Simulation summary

compound & space group & system & method & defect formation energy [eV] \\
\hline
orthorhombic intermetallic WMo$_{2}$Ru$_{5}$ & No. 42 & neutral molybdenum antisite on the tungsten site, 32-atom supercell, elemental reference states & PBEsol & 0.1 \\